Compound; Symmetry; expt.; Functional; Remark; Formation energy per atom [eV per atom]
CsVP2S7; C2; -; DFT (PBEsol); -; -0.6
scandium sesquisulfide (Sc2S3); Fddd; formation enthalpy -1171.5 kJ/mol (298 K); r2SCAN+D3(BJ); -; -2.3
NaCdAs; Pnma; -; optB86b-vdW; doubtful: it includes the strain energy of another functional's geometry; -0.4
HfZr2Tl6Ga3; Fmmm; -; rev-vdW-DF2; doubtful: it includes the strain energy of another functional's geometry; 0.0
Ta4HfV3C6; P1; -; r2SCAN meta-GGA; -; -0.7
MoCoNi2; Cmcm; -; TM; doubtful: it includes the strain energy of another functional's geometry; 0.0
Cs3IrH6; Fm-3m; -; r2SCAN+D3(BJ)+SOC; -; -0.5
ordered Hf0.75Zr0.25TiPd; I4mm; -; PET-OMat-S (machine-learned potential); -; -0.5
InAl5SbAs5; Pm; -; DFT (PBEsol); -; -0.3
Rb2YScS4; P-3m1; -; PET-OMat-S (machine-learned potential); -; -1.8
Au2HgGeS4; Pmn21; -; PET-OMAD-S (machine-learned potential); -; -0.1
ordered CaZn0.5Cd0.5As0.25P0.75; Pm; -; PBEsol+D3; doubtful: it includes the strain energy of another functional's geometry; -0.7